Calculated properties

LDA predicts that Ti₅Ni₃ (P4/mmm) (biaxial ε_∥ = +2.4%, (001) plane) has an electronic density of states near the Fermi level (within about 0.2 eV) of 1.129 states/eV per atom.

PBEsol predicts that ZrCuAl (Imma) (uniaxial [010] strain of +3%, laterally clamped) has an electronic density of states near the Fermi level (within about 0.2 eV) of 1.154 states/eV per atom, a ΔE vs. the undeformed cell of 9.991 meV per atom and a σ_uniaxial (tensile > 0) of 6.500 GPa.

r2SCAN gives Li3Ag2Cu (Amm2) (-3% biaxial strain in the (001) plane) an electronic density of states near the Fermi level (within about 0.2 eV) of 0.302 states/eV per atom and an average in-plane stress (σ_xx + σ_yy)/2 (tensile > 0) of -2.606 GPa.

LDA+SOC predicts that WNb (Cmme) has an electronic density of states near the Fermi level (within about 0.2 eV) of 0.651 states/eV per atom and a Fermi velocity averaged over the Fermi surface of 5.924 10⁵ m/s.

LDA gives HfZrTiRuN₄ (P2/m) (biaxial ε_∥ = +1.5%, (001) plane) an electronic density of states near the Fermi level (within about 0.2 eV) of 0.726 states/eV per atom.

PBEsol gives Sc₂ZrNiCu₂Al₃ (Amm2) an electronic density of states near the Fermi level (within about 0.2 eV) of 0.562 states/eV per atom, a G_H of 56.68 GPa, an aggregate Young's modulus Y (VRH) of 146.7 GPa, a Poisson's ratio (Voigt–Reuss–Hill average) of 0.294, a longitudinal sound velocity v_l (polycrystalline) of 6.123 km/s and a transverse acoustic velocity v_T in polycrystalline form of 3.308 km/s.

LDA predicts that Ti4RhCu (Cmmm) (on the lattice of Hf4RhCu) has an electronic density of states near the Fermi level (within about 0.2 eV) of 0.792 states/eV per atom.

PBEsol gives GdPd₃B (Pm3̄m) (remark: doubtful) an electronic density of states near the Fermi level (within about 0.2 eV) of 0.702 states/eV per atom.